Compound	System	Functional	Remark	Isotropic part of the C-13 hyperfine tensor on the atom with the most spin, charge state +1 [MHz]
C_i near the SiO2/4H-SiC(1-100) interface	0.1 Å into the amorphous SiO2 from interface 1, bonded to 1 C + 1 O + 1 Si at charge +2, bonded to 1 C + 3 Si at charge -2	HSE06 hybrid DFT	one site in one model; this method missed its lab check	108.8